According to BLYP, a 2D slab of Mo1 Te4 W1 has an EA of 3.35 eV. According to revPBE, a sheet of NiPS3 (remark: not the ground state) has an EA of 5.19 eV. At the PBE level, a 2D slab of Mg1 O2 Sn1 (remark: doubtful) shows an EA of 1.26 eV. According to PBE0@PBE, a 2D slab of Ge1 S2 Sn1 (on the lattice of SnGeSe2) has an EA of 3.23 eV. According to PBE, a sheet of SnSb2S2Te2 (remark: doubtful) has an EA of 4.77 eV. At the HSE06 level, a 2D slab of antimony(III) selenide shows an EA of 4.36 eV. At the r2SCAN level, a sheet of ZrSn3S8 (+1.2% biaxial strain in its plane) shows an EA of 5.89 eV. At the LDA level, a 2D slab of Mg1 O3 Sn2 (+2% uniaxial strain along a shortest lattice vector) shows an EA of 2.82 eV. According to PBEsol, a 2D slab of S3 Se1 Sn4 (+0.75% biaxial strain in its plane) (remark: doubtful) has an EA of 3.45 eV. At the LAK level, a sheet of HfZrS4 (+1.5% biaxial strain in its plane) shows an EA of 5.07 eV. According to PBEsol, a 2D slab of tin(IV) sulfide (+2% biaxial strain in its plane) has an EA of 5.31 eV. At the PBE level, a 2D slab of zirconium(IV) sulfide (+1.5% uniaxial strain along a shortest lattice vector) shows an EA of 5.24 eV. According to revPBE, a sheet of CrOCl (+1.6% biaxial strain in its plane) has an EA of 4.76 eV. At the PBE level, a 2D slab of Pb2 S1 Se1 (+0.5% biaxial strain in its plane) (remark: doubtful) shows an EA of 3.02 eV. At the PBEsol level, a 2D slab of S1 Se1 Sn2 (remark: doubtful: the k-points may have missed a band edge, or a crossing of bands) shows an EA of 3.25 eV. According to HSE06, a 2D slab of S8 Ti3 Zr1 has an EA of 5.48 eV. According to r2SCAN, a 2D slab of Cl6 Cr1 V1 (+1% uniaxial strain in its plane, at right angles to a shortest lattice vector) has an EA of 5.76 eV. According to PBEsol, a sheet of ZrAsBr (+2.4% uniaxial strain in its plane, at right angles to a shortest lattice vector) (remark: doubtful) has an EA of 3.61 eV. At the PBEsol level, a 2D slab of Bi2 Ge1 Te4 (remark: doubtful) shows an EA of 4.80 eV. According to PBEsol, a 2D slab of Cd1 H4 Mg1 O4 (+1% biaxial strain in its plane) has an EA of 1.61 eV. According to PBEsol, a 2D slab of Bi3 Sb1 Se2 Te4 (+0.75% biaxial strain in its plane) (remark: doubtful) has an EA of 4.92 eV. At the PBEsol level, a 2D slab of Hf2 S6 Ti1 (+0.5% biaxial strain in its plane) shows an EA of 5.59 eV. According to HSE06, a 2D slab of S2 Se2 Sn1 Zr1 (+3% biaxial strain in its plane) has an EA of 5.61 eV. According to PBE0@PBE, a sheet of Hf3S4Se2 (+0.5% uniaxial strain in its plane, at right angles to a shortest lattice vector) has an EA of 4.35 eV.